Calculated properties

Crystal; Case; Method; Remark; Result
Be-Sn codoped zincblende AlN with 16.7% and 16.7% of the cations replaced, respectively; unstressed, disorder represented by a single Al32Be8Sn8N48 quasirandom cell; r2SCAN+rVV10; not checked against measurements; unit-cell edge length a 4.399 Å
ZnS:Mg (8.33 cat%), layered hexagonal structure with the layers fixed flat; unstressed, disorder represented by a single Zn44Mg4S48 quasirandom cell; DFT-PBEsol; not checked against measurements; "unit-cell edge length a 3.970 Å; c-axis lattice constant 5.664 Å"
Sr-Ge codoped zincblende GaN with 8.33% and 8.33% of the cations replaced, respectively; unstressed, disorder represented by a single Ga40Sr4Ge4N48 quasirandom cell; r2SCAN+rVV10; not checked against measurements; unit-cell edge length a 4.567 Å
rock salt GaN with Mg on 16.7% of the cation sites and Sn on 16.7% of the cation sites; stress-free, one quasi-random Ga32Mg8Sn8N48 cell; DFT-r2SCAN; not checked against measurements; unit-cell edge length a 4.311 Å
co-substituted layered hexagonal Al0.67Sc0.33N (no buckling allowed) with Hf at a cation fraction of 4.17% and C at an anion fraction of 4.17%; unstressed, disorder represented by a single Al30Sc16Hf2C2N46 quasirandom cell; r2SCAN+rVV10; not checked against measurements; "unit-cell edge length a 3.448 Å; c-axis lattice constant 4.332 Å"
polar orthorhombic (Pca21) Hf0.5Zr0.5O2 with Al on 9.38% of the cation sites and V on 9.38% of the cation sites; stress-free, one quasi-random Hf13Zr13Al3V3O64 cell; DFT (LDA); not checked against measurements; "unit-cell edge length a 5.197 Å; unit-cell dimension along the b axis 4.926 Å; c-axis lattice constant 4.971 Å"
planar-constrained hexagonal h-AlN doped with Zr on 6.25% of cation sites and charge-balanced by 2.08% cation vacancies; epitaxially strained to the (0001) plane of the wurtzite phase at -2% biaxial strain, single Al44Zr3N48 SQS; r2SCAN+rVV10; not checked against measurements; "unit-cell edge length a 3.086 Å; c-axis lattice constant 4.570 Å"
zinc blende ZnO with Na on 4.17% of the cation sites and B on 4.17% of the cation sites; stress-free, one quasi-random Zn44Na2B2O48 cell; DFT-PBEsol; not checked against measurements; unit-cell edge length a 4.518 Å